Task: estimate the r²SCAN+rVV10 result for Ag₂Al₂TeSe₃ [C2] (temperature: 300 K).
Answer: frequency at 50% cumulative lattice thermal conductivity for 100 nm grains 38 cm⁻¹ and frequency at 90% cumulative lattice thermal conductivity for 100 nm grains 131 cm⁻¹

Q: What does r2SCAN give for cubic perovskite barium tin oxide (temperature: 600 K)?
A: The frequency at 50% cumulative lattice thermal conductivity for 100 nm grains is 133 cm⁻¹ and the frequency at 90% cumulative lattice thermal conductivity for 100 nm grains is 310 cm⁻¹.

Task: estimate the r2SCAN result for neodymium dioxymonocyanamide [P3̄m1] (temperature: 300 K).
Answer: frequency at 50% cumulative lattice thermal conductivity for 100 nm grains 90 cm⁻¹ and frequency at 90% cumulative lattice thermal conductivity for 100 nm grains 175 cm⁻¹

Task: estimate the r²SCAN+U result for MnCrGeO₆ [P4₂nm] (temperature: 600 K).
Answer: frequency at 50% cumulative lattice thermal conductivity for 100 nm grains 143 cm⁻¹ and frequency at 90% cumulative lattice thermal conductivity for 100 nm grains 321 cm⁻¹